{"formula": "CH3CNC adsorbed on the Ru(0001) surface", "xc": "rev-vdW-DF2", "smallest bond length between C of the adsorbate and Ru of the surface [Å]": 1.99, "smallest bond length between N of the adsorbate and Ru of the surface [Å]": 2.21, "maximum C-N bond length within the adsorbate [Å]": 1.39, "internal C-C bond length of the adsorbate [Å]": 1.51, "maximum C-H bond length within the adsorbate [Å]": 1.12}
{"formula": "HfN", "sg": "Fm-3m", "case": "O bound to the Hf vacancy, O coordinated by 3 Hf and 4 N, vacancy formation energy included, O referenced to O2 gas and removed Hf to elemental Hf", "xc": "RPBE on rescaled r²SCAN geometries", "remark": "not checked against measurements; a site further from the vacancy may bind it more", "solution energy without ZPE correction [eV]": 0.75, "dissolution energy with r2SCAN zero-point correction [eV]": 0.82}
{"formula": "cleavage of the MgH–H bond in gas-phase MgH2", "xc": "r²SCAN-D4//ωB97X-D3(BJ)", "remark": "not checked against measurements", "bond cleavage energy at 0 K [eV]": 2.84}
{"formula": "amorphous Al2O3/amorphous In3GaZn2O8 heterostructure", "case": "Ga atom (bonded to 4 O at 1.84 to 1.91 Å; 3.1 Å into the amorphous In3GaZn2O8 from the interface) in a stack", "xc": "hybrid DFT (HSE06)", "remark": "one small model of the interface", "ground-state IAO charge of Ga [e]": 1.06}
{"formula": "amorphous SiO2 with 4.1 OH per nm²", "case": "C atom (in C2H2; bonded to H and C, and to O of the surface) of reacted C2H2 (inserted into a surface Si-O bond), coverage 0.69 per nm²", "xc": "HSE06 ΔSCF on r²SCAN+rVV10 geometries", "remark": "not checked against measurements; one small patch, and a learned potential made the glass; the surface is metastable, as it has a lower form; other products may be lower", "chemical shift ΔEb of the C 1s photoelectron line, referred to C attached to H and a second C in gas-phase C2H2 [eV]": 1.25}
{"formula": "H/Si(001)-(2×1)", "case": "reaction Si2H6(g) + H* → SiH3* + SiH4(g) (exchange with a surface group; the molecule's Si atom gives one of its own H atoms to the leaving group, and takes the surface's) at a surface Ge atom next to Si, lateral cell area of 2.36 nm²", "xc": "ωB97M-V//r²SCAN+rVV10", "remark": "not checked against measurements; a higher saddle may lie on the way", "forward reaction barrier from the adsorbed state [eV]": 1.98, "ETS relative to separated reactants [eV]": 1.48, "ΔE‡_rev (referenced to an intermediate) [eV]": 2.24, "overall kinetic barrier for reaction and desorption (largest cumulative climb between any state and a later one) [eV]": 1.98}
{"formula": "polar dissociation of an isolated WF2Cl molecule to WFCl⁺ and F⁻ by electron impact", "xc": "CCSD(T)//ωB97X-D3(BJ)", "remark": "not checked against measurements", "thermochemical threshold at 0 K [eV]": 10.39}
{"formula": "vacuum-separated Hf0.5Zr0.5O2 (100) slab containing 6 cation planes and constructed from the nonpolar orthorhombic structure (space group Pbcn)", "case": "Miller indices referred to a 4.9 × 5.7 × 5.2 Å cell, alternating Hf and Zr planes, 1 H2O adsorbed per 30 Å² cell on each surface", "xc": "r²SCAN+rVV10", "remark": "not checked against measurements", "average metal–OH bond length of surface μ_2-OH [Å]": 2.18, "mean Bader charge qB of surface OH species shared by 2 metal centres [e]": -0.69}
{"formula": "O-vacancy defect near the interface of an amorphous Al2O3 film on amorphous InGaZnO4", "case": "2.0 Å from interface 2 in a-Al2O3, coordinated by 2 Al", "xc": "HISS", "remark": "one site in one model; not converged with the cell's size; a lower structure may be missing; the same calculation in HSE06 missed its lab check", "effective correlation energy U (negative for negative-U behavior), charge state +1 [eV]": -1.92}
{"formula": "gas-phase negative ion formation via e⁻ + SeOBr2 → SeBr2 + O⁻", "xc": "B2GP-PLYP-D3(BJ)//ωB97X-D3(BJ)", "remark": "not checked against measurements", "thermochemical threshold at 0 K [eV]": 2.16}
{"formula": "GaN", "case": "fluorine dopant on a nitrogen site, charge +1, spin 1/2, about Cs symmetry, nucleus: N with 4 Ga at 1.94 to 1.95 Å, 1.95 Å from the atom with the most spin, mean of 2 alike", "xc": "r²SCAN on HSE06 geometries", "remark": "this charge is never the stable one; in a test radical the isotropic part was over 25% off the all-electron value", "¹⁴N isotropic hyperfine coupling constant [MHz]": 26.0, "b(¹⁴N) in A∥ = a + 2b [MHz]": 2.74}
{"formula": "gas-phase reaction SbH2(OSiMe3) → SbH + SiMe3(OH)", "xc": "PBE0-D3(BJ)", "remark": "not checked against measurements", "ΔH_rxn at 298 K [kJ mol⁻¹]": 100.9, "reaction entropy change at 298 K, 1 bar [J/(mol K)]": 142}
{"formula": "O dopant at the coincident-lattice interphase boundary between Rh(111) and body-centred cubic Ta(110)", "case": "most favourable solute site, one atom per 0.75 nm² of interface, 6:5 surface-cell matching, twisted by 19.5°, Ta lattice strained -0.4% and -2.4%", "xc": "DFT (r2SCAN)", "remark": "an idealized interface, with no sites tried inside the Ta", "shortest O-Ta distance from the solute [Å]": 2.02, "Bader charge of the oxygen solute [e]": -1.39, "oxygen solute atomic volume from Voronoi analysis [Å3]": 10.9}
{"formula": "gaseous TiCl2I⁻", "case": "triplet, anion of: dichloroiodotitanium", "xc": "ωB97X-D3(BJ)", "titanium–chlorine distance (centre to ligand) [Å]": 2.323, "distance between the titanium and iodine atoms [Å]": 2.702, "angle between two Ti–Cl bonds [°]": 125, "θ_min(Cl–Ti–I) [°]": 113, "maximum Cl-Ti-I angle [°]": 122}
{"formula": "dissociation of adsorbed CH2CHO into adsorbed CHCHO and H on Mo(321)", "xc": "rev-vdW-DF2", "length of the breaking C-H bond in the transition state [Å]": 1.60, "modulus of the imaginary harmonic frequency of the transition structure on a rigid slab [cm⁻¹]": 1062, "transition-state net Bader charge of the adsorbate [e]": -1.27, "ΔZPE‡ (forward) [eV]": -0.14}
{"formula": "gas-phase ligand-exchange reaction PtCl2(CO)2 + SiH3N(CH3)2 → Pt(N(CH3)2)Cl(CO)2 + SiH3Cl", "xc": "ωB97M-V//ωB97X-D3(BJ)", "remark": "not checked against measurements", "ΔrH(298 K) [kJ mol⁻¹]": 41.7, "reaction Gibbs energy ΔrG at 100 °C and 1 bar [kJ mol⁻¹]": 48.5, "reaction Gibbs energy ΔrG at 200 °C and 1 bar [kJ mol⁻¹]": 50.6, "reaction Gibbs energy ΔrG at 300 °C and 1 bar [kJ mol⁻¹]": 52.7, "reaction Gibbs energy ΔrG at 400 °C and 1 bar [kJ mol⁻¹]": 54.9}
{"formula": "single Mo adatom on the Cu_0.75Ge_0.25 top layer of Cu(111)", "xc": "RPBE", "remark": "the same calculation in r2SCAN+rVV10 missed its lab check on metal adatoms; the added element's arrangement is assumed", "energy change on adsorbing an isolated atom on the surface (negative if bound) [eV]": -1.874}
{"formula": "monoclinic HfO2", "case": "molybdenum dopant on a hafnium site, lowest formation energy configuration for each q", "xc": "DD-r²SCAN", "remark": "the supercell may bias an open shell's anisotropy; not checked against measurements", "minimum eigenvalue of the elastic dipole tensor P(q = -1), electron chemical potential at the VBM (positive for a defect that expands the host) [eV]": -1.3, "middle eigenvalue of the elastic dipole tensor, charge state -1, EF at the valence band maximum (positive for lattice expansion) [eV]": 3.6, "most positive principal value of the elastic dipole tensor for charge state -1, Fermi level pinned at the VBM (positive for an expansive defect) [eV]": 8.6}
{"formula": "the reaction HCN* → CH* + N* on Ni(111)", "xc": "harmonic transition-state theory on rev-vdW-DF2", "remark": "this method missed its lab check on barriers", "log₁₀ of the forward rate constant kf (s⁻¹) at 200 °C": 0.0, "log₁₀ of the forward rate constant kf (s⁻¹) at 300 °C": 2.2, "log₁₀ of the forward rate constant kf (s⁻¹) at 400 °C": 3.8, "log10 of the reverse reaction rate per site in s⁻¹ at unit coverages and 300 °C": 3.0, "reactive sticking coefficient at 300 °C (log10)": -0.3}
{"formula": "conversion of Ta((CH3)3CN) to Ta plus (CH3)3CN (all adsorbed) on a TaSi2(10-12) slab terminated by Si atoms", "xc": "r²SCAN+rVV10//rev-vdW-DF2", "remark": "the same calculation in rev-vdW-DF2 missed its lab check", "ETS − EIS, with the adsorbed reactant as initial state [eV]": 1.26}
{"formula": "Sr-doped, O-deficient tetragonal ZrO2 (P42/nmc) with Sr on 6.25% of cation sites and compensating vacancies on 3.12% of O sites", "case": "0 GPa, Zr30Sr2O62 quasirandom supercell, single configuration", "xc": "r²SCAN+rVV10", "remark": "not checked against measurements", "computed bandgap (counting any defect levels) [eV]": 4.54}
{"formula": "Cl occupying the oxygen site in a-InGaZnO4 cooled from the melt at 3 K/ps", "case": "O site, original bond lengths 1.99 Å (Zn), 2.03 Å (In), 2.05 Å (In)", "xc": "HSE06 (relaxed in HSE06)", "remark": "a learned potential made the glass; not checked against measurements; one site in one model; includes a lasting rearrangement of the glass", "(+/-) transition level below the conduction band [eV]": -0.67}
{"formula": "the aqueous cleavage of the Si-F bond of Si(OSiH3)3-F (a cluster model of fluorinated SiO2) by H3PO4", "case": "3 further explicit waters, etchant at 1 mol/L, associative path", "xc": "ωB97M-V/SMD//B3LYP-D4", "remark": "this method missed its lab check; the change with temperature is unreliable", "Gibbs free energy of activation ΔG‡ at 80 °C for the greatest climb from the reactants or any previously reached minimum [kJ mol⁻¹]": 86.6, "log₁₀(k_TST/s⁻¹) per bond (80 °C, [etchant] = 1 M)": 0.1, "Gibbs free energy of activation ΔG‡ at 160 °C for the greatest climb from the reactants or any previously reached minimum [kJ mol⁻¹]": 106.1, "log₁₀(k_TST/s⁻¹) per bond (160 °C, [etchant] = 1 M)": 0.2}
{"formula": "monoclinic ZrO2", "sg": "P21/c", "case": "molybdenum dopant on a zirconium site, net magnetization 0 μB (q = +2), 1 μB (q = +1)", "xc": "DD-r²SCAN", "remark": "the host also self-traps holes; such values missed their lab check", "free-to-bound emission linewidth at 0 K (hole capture in charge state +1) [eV]": 0.53}
{"formula": "Ta_Mo–H_ad complex in free-standing monolayer 2H-MoSe2", "xc": "r²SCAN+rVV10", "remark": "the same atoms are lower as another defect; a lower bound, as the guest's own compounds aren't counted; not checked against measurements", "formation energy E_f (q = 0, Mo-rich, μ_Ta from bcc Ta, μ_H from H2 gas) [eV]": 0.19, "formation energy E_f (q = 0, Se-rich, μ_Ta from bcc Ta, μ_H from H2 gas) [eV]": -1.85}
{"formula": "monoclinic HfO2 (P21/c) with uncompensated O vacancies on 3.12% of O sites", "case": "sharing the in-plane lattice of the polar phase's (111) film at +2% biaxial strain, in the orientation where its own energy is lowest, Hf32O62 computational cell", "xc": "r²SCAN+rVV10", "mean net Bader charge of Hf [e]": 2.64, "mean net Bader charge of O [e]": -1.36}
{"formula": "first transition state (TS1) for H2PO4⁻ attack on TaO(OH)2-OTaO(OH)2 (a cluster representing Ta2O5) leading to Ta–O bond rupture in water", "case": "3 further explicit waters, etchant at 1 mol/L, a path on which the metal first binds the new group; at this point: Ta-O forms", "xc": "B3LYP-D4/C-PCM", "r(Ta–O_leaving) [Å]": 1.970, "imaginary frequency magnitude [cm⁻¹]": 90, "Ta···O distance for the bond being formed [Å]": 3.016, "bond angle between the attacking and departing groups [°]": 75}
{"formula": "the reaction Rh(CH2CHCHCH2)(Cp)* + O* → Rh(Cp)* + CH2CHCHCH2O* on Rh(111)", "xc": "r²SCAN+rVV10//rev-vdW-DF2", "remark": "this method puts whole depositions too far uphill; the slab's lower magnetic state isn't used", "ΔE of reaction with adsorbates at infinite separation [eV]": 0.07}
{"formula": "amorphous In-Ga oxide (In:Ga = 2:1)", "case": "In atom (bonded to 5 O at 2.12 to 2.25 Å), defect-free, quenched sample 1", "xc": "DFT (r2SCAN)", "remark": "such values missed their lab check, which had only other elements; a learned potential made the glass; the sign means little, as η is near 1", "QCC C_Q for In-115 [MHz]": -223, "EFG tensor asymmetry": 0.97}
{"formula": "amorphous Si3N4 with surface densities of 4.3 NH2 and 4.3 NH per nm²", "case": "reaction [C4H11N]* + MoO2Cl2 → [C4H11N]·MoO2Cl2 at a full inhibitor layer of butylamine (bound by BuNH2 → C4H11N*; 1.7 per nm²), 1.16 nm² supercell, gas pressure 10 Pa", "xc": "transition-state theory on r²SCAN+rVV10", "remark": "not checked against measurements; its edge-sharing tetrahedra may be unusually reactive; one patch of a glass that a learned potential made; the slab has a lower form; with estimated vibrations", "−kB d ln k_des/d(1/T) of the gaseous product at 400 °C [eV]": 1.10, "base-10 logarithm of the Arrhenius A factor for release of the gaseous product from the surface, in s⁻¹, at 400 °C": 18.6, "log10 of the desorption rate constant of the gaseous product in s⁻¹ at 400 °C": 10.4}
{"formula": "Si(100)-(2×1), with one F on each dimer atom", "case": "etch step (*Si)2(*SiF)Si• + COF2(g) → (*Si)2(*SiF)SiF + COF(g) (the dangling bond taking F from COF2), 1.18 nm² cell", "xc": "HSE06-D3(BJ)//r²SCAN+rVV10", "remark": "this method missed its lab check on barriers; semilocal DFT tends to lower or remove radicals' barriers", "intrinsic barrier from the adsorbed state [eV]": 1.54, "transition state energy with respect to the separated reactants [eV]": 1.18, "backward barrier from the adsorbed product state [eV]": 1.72, "overall barrier height with desorption, max(Ej − Ei) for state j after state i [eV]": 1.54}
{"formula": "bare W(110) substrate", "case": "ordered monolayer of the sulfonic acid C8H18O3S (R-SO3H → RSO3* + ½ H2, R = octyl), 4.72 × 10¹⁴ molecules/cm², 1 per cell", "xc": "rev-vdW-DF2", "remark": "this kind of calculation missed its lab check; such changes were mostly too negative", "work-function modification Δϕ due to the coating [eV]": -3.48}